With r²SCAN, we obtain for ScPtGe (P6₃mc) an average atomic basin volume of scandium from Bader analysis of 10.6 Å³, an average atomic basin volume of platinum from Bader analysis of 24.6 Å³ and an average atomic basin volume of germanium from Bader analysis of 17.2 Å³.
With r²SCAN, we obtain for Y₂Ni₂Ga₇Ge (I4mm) an average atomic basin volume of yttrium from Bader analysis of 15.4 Å³, an average atomic basin volume of nickel from Bader analysis of 15.1 Å³, an average atomic basin volume of gallium from Bader analysis of 17.6 Å³ and an average atomic basin volume of germanium from Bader analysis of 23.1 Å³.
With r²SCAN, we obtain for Rh4Zn3As (P4/mmm) an average atomic basin volume of rhodium from Bader analysis of 15.7 Å³, an average atomic basin volume of zinc from Bader analysis of 10.4 Å³ and an average atomic basin volume of arsenic from Bader analysis of 13.4 Å³.
With r2SCAN+rVV10, we obtain for LaAgSnTe₃ (Cmcm) an average atomic basin volume of silver from Bader analysis of 22.4 Å³, an average atomic basin volume of lanthanum from Bader analysis of 23.0 Å³, an average atomic basin volume of tin from Bader analysis of 26.6 Å³ and an average atomic basin volume of tellurium from Bader analysis of 38.5 Å³.
With r2SCAN+rVV10, we obtain for Y₆SbTe₅ (C2/m) an average atomic basin volume of yttrium from Bader analysis of 17.2 Å³, an average atomic basin volume of antimony from Bader analysis of 41.4 Å³ and an average atomic basin volume of tellurium from Bader analysis of 40.8 Å³.
Calculations on SrPd₂Al₉ (I4₁/amd) with r²SCAN yield an average atomic basin volume of strontium from Bader analysis of 18.6 Å³, an average atomic basin volume of palladium from Bader analysis of 28.9 Å³ and an average atomic basin volume of aluminum from Bader analysis of 14.7 Å³.
With r²SCAN, we obtain for UNi₂SiC (Cmcm) an average atomic basin volume of uranium from Bader analysis of 17.7 Å³, an average atomic basin volume of nickel from Bader analysis of 12.0 Å³, an average atomic basin volume of silicon from Bader analysis of 13.0 Å³ and an average atomic basin volume of carbon from Bader analysis of 10.7 Å³.
Calculations on LiPr2IrO6 (P21/c) with r²SCAN yield an average atomic basin volume of lithium from Bader analysis of 2.9 Å³, an average atomic basin volume of praseodymium from Bader analysis of 16.5 Å³, an average atomic basin volume of iridium from Bader analysis of 10.9 Å³ and an average atomic basin volume of oxygen from Bader analysis of 12.5 Å³.
With r²SCAN, we obtain for Rh₂AuIn₄ (R3̄m) an average atomic basin volume of rhodium from Bader analysis of 21.2 Å³, an average atomic basin volume of gold from Bader analysis of 25.5 Å³ and an average atomic basin volume of indium from Bader analysis of 19.8 Å³.
With r²SCAN, we obtain for gamma-CuBr (F-43m) an average atomic basin volume of copper from Bader analysis of 15.6 Å³ and an average atomic basin volume of bromine from Bader analysis of 29.6 Å³.
With r2SCAN+rVV10, we obtain for CsK2Cu3As2 (R-3m) an average atomic basin volume of cesium from Bader analysis of 35.8 Å³, an average atomic basin volume of potassium from Bader analysis of 20.5 Å³, an average atomic basin volume of copper from Bader analysis of 19.9 Å³ and an average atomic basin volume of arsenic from Bader analysis of 32.8 Å³.
With r²SCAN, we obtain for AgCuGeSe3 (Cc) an average atomic basin volume of silver from Bader analysis of 23.1 Å³, an average atomic basin volume of copper from Bader analysis of 15.3 Å³, an average atomic basin volume of germanium from Bader analysis of 17.0 Å³ and an average atomic basin volume of selenium from Bader analysis of 28.6 Å³.